Calculated properties

CAM-B3LYP predicts that NaAgCdS2 (P3m1) has a computed energy band gap of 3.7 eV.
DFT-LDA predicts that SiTa (Pnma) (remark: doubtful: it includes the strain energy of another functional's geometry) has a formation energy per atom of -0.5 eV atom⁻¹.